[DFT-PBE] ordered Hf0.5Ti0.5Si2 (P2/c), Nb_{Ti} center, site fraction 1/4: lattice parameter a = 6.096 Å, b-axis lattice constant = 4.943 Å, unit cell dimension c = 6.087 Å, average distance from the impurity site to the 10 nearest atoms = 2.738 Å, relative change in volume per atom = 0.298 %
[DFT-PBEsol] GaAlO3 (P21), N substituting for O (next to 1 Al and 2 Ga), 5.56% N: lattice parameter a = 5.656 Å, b-axis lattice constant = 5.040 Å, unit cell dimension c = 5.666 Å, average distance from the impurity site to the 3 nearest atoms = 1.888 Å, relative change in volume per atom = 1.113 %
[DFT-PBEsol] GeSc2Te4, Ga_{Ge} center in a sheet, site fraction 1/4: lattice parameter a = 4.092 Å, thickness between the outermost atoms = 10.37 Å, average distance from the impurity site to the 6 nearest atoms = 2.950 Å, per-atom area change ΔA/A0 = -0.839 %
[r²SCAN+D3(BJ)] MoReS4 (C2/m): lattice parameter a = 25.12 Å, b-axis lattice constant = 3.147 Å, unit cell dimension c = 5.509 Å, ρ = 6.412 g/cc, nearest-neighbor distance averaged over all atoms = 2.381 Å, cell angle beta (conventional cell) = 102.5 degrees
[DFT-PBEsol] TaN, (11-20) film, about 7 Å thick: lattice parameter a = 2.873 Å, b-axis lattice constant = 5.068 Å, nearest-neighbor distance averaged over all atoms = 2.135 Å, thickness between the outermost atoms = 5.674 Å
[DFT-PBE] Mg2CdZnO4 (P3m1): lattice parameter a = 3.362 Å, unit cell dimension c = 10.92 Å, ρ = 4.510 g/cc, nearest-neighbor distance averaged over all atoms = 2.013 Å, shortest interatomic distance = 1.978 Å
[DFT-PBEsol] Pd (Fm-3m): lattice parameter a = 3.874 Å, ρ = 12.15 g/cc, nearest-neighbor distance averaged over all atoms = 2.740 Å, shortest interatomic distance = 2.740 Å; vs lab value: a = 3.89 Å (cubic), density 12 g/cm³ (cubic, 293 K)
[DFT-PBE] ordered Ga0.8Al0.2P (Cm): lattice parameter a = 12.91 Å, b-axis lattice constant = 3.894 Å, unit cell dimension c = 9.534 Å
[DFT-r2SCAN] Ta2O5 (Pmmn): lattice parameter a = 3.844 Å, b-axis lattice constant = 13.04 Å, unit cell dimension c = 3.873 Å, ρ = 7.558 g/cc, nearest-neighbor distance averaged over all atoms = 1.917 Å, shortest interatomic distance = 1.883 Å; vs lab value: Ta2O5 (phase not stated): density 8.2 g/cm³ (printed as specific gravity)
[rev-vdW-DF2] 2H-WSe2 (P63/mmc), Fe substituting for W, under +4.5% of biaxial strain in the (0001) plane, 25% Fe: lattice parameter a = 3.428 Å, unit cell dimension c = 12.58 Å, average distance from the impurity site to the 6 nearest atoms = 2.434 Å, relative change in volume per atom = -2.287 %
[DFT-PBE] Ni3Si (Pm-3m), Zn_{Si} center, site fraction 1/8: lattice parameter a = 3.514 Å, average distance from the impurity site to the 12 nearest atoms = 2.523 Å, relative change in volume per atom = 0.762 %
[DFT-PBEsol] TaNbN2 (Pmm2), O substituting for N (site 2 of 4), 1 in 12: lattice parameter a = 2.930 Å, b-axis lattice constant = 8.610 Å, unit cell dimension c = 5.074 Å, average distance from the impurity site to the 6 nearest atoms = 2.243 Å, relative change in volume per atom = 0.166 %